DFT results

When an ultrathin sheet of HfSn2S2Se4 is calculated with r²SCAN, the ionization energy is 6.24 eV.
We ran HSE06 on trigonal RbMgSbBr6(11-20) surface (P312) (10.6 Å film) and found that its ionization energy is 7.16 eV.
We ran rVV10 on a sheet of InSbS2Se (P21/m) (1 layer) and found that its ionization energy is 5.85 eV.
We ran r²SCAN on an ultrathin sheet of InSiTe3 and found that its ionization energy is 5.51 eV.
When the (010) surface of Ag2HgGeSSe3 (Cm) (4.1 Å film) is calculated with MS-B86bl, the ionization energy is 5.78 eV.
We ran r²SCAN+rVV10 on the (11-20) surface of SrCoAsO6 (P312) (9.7 Å film) and found that its ionization energy is 7.13 eV.
We ran HISS on the Te_{I} defect (site 2 of 2) in a sheet of Bi2SSeI2 (1 in 12) (remark: doubtful) and found that its ionization energy is 6.83 eV.
When a (001)-oriented film of PbF3 (about 9 Å thick, with Br for the outermost F) is calculated with MVS, the ionization energy is 7.84 eV.
When the (11-20) surface of BaCuTeO6 (P312) (10.3 Å film) is calculated with r²SCAN, the ionization energy is 6.94 eV.
We ran LDA on an ultrathin sheet of orthorhombic LaI3 (lanthanum triiodide) (Cmcm) (1 layer) and found that its ionization energy is 6.32 eV.
When the (110) surface of zinc-blende AlAs (F-43m) (16.1 Å film) is calculated with r²SCAN, the ionization energy is 5.62 eV. In the lab, AlAs (F-43m) shows an ionisation energy of 6 eV.
We ran r²SCAN on monoclinic Y2Sc2AlN5(110) surface (C2/m) (12.1 Å film) and found that its ionization energy is 3.01 eV.
When monoclinic CaP4(010) surface (P2_1/c) (7.7 Å film) is calculated with LDA, the ionization energy is 4.51 eV.
When hexagonal Sc2CS(11-20) surface (P6_3/mmc) (8.5 Å film) is calculated with PBEsol, the ionization energy is 4.00 eV.
When monoclinic In5As2Sb3(010) surface (Cm) (4.5 Å film) is calculated with LDA, the ionization energy is 5.07 eV.
We ran vdW-DF-cx on the (11-20) surface plane of hexagonal Lu2O2Se (lutetium oxyselenide) (P6_3/mmc) (7.4 Å film) and found that its ionization energy is 4.91 eV.
When a sheet of HfZr2S3Se3 (R3) (3 layers) is calculated with r²SCAN+D3(BJ) (remark: doubtful), the ionization energy is 6.21 eV.
We ran SG4 on monoclinic In4NP2As(010) surface (Cm) (10.1 Å film) and found that its ionization energy is 4.90 eV.
When monoclinic Ba2CaB2S6(100) surface (C2/m) (5.0 Å film) is calculated with PBEsol, the ionization energy is 4.21 eV.
We ran vdW-DF2 on a sheet of Ge2ZrF8 (C2/m) (1 layer) and found that its ionization energy is 7.75 eV.
We ran rVV10 on an ultrathin sheet of monoclinic Sn2HfF8 (C2/m) (2 layers) and found that its ionization energy is 6.61 eV.
We ran HSE06 on the (11-20) surface plane of rhombohedral PbHfO3 (lead hafnium oxide) (R-3) (11.0 Å film) and found that its ionization energy is 6.66 eV.
When a (110)-oriented film of InGaAs2 (about 8 Å thick, with P for the outermost As) is calculated with HSE06, the ionization energy is 5.55 eV.
We ran N12-SX on tetragonal Ba4As2O(100) surface (I4mm) (5.1 Å film) and found that its ionization energy is 2.15 eV.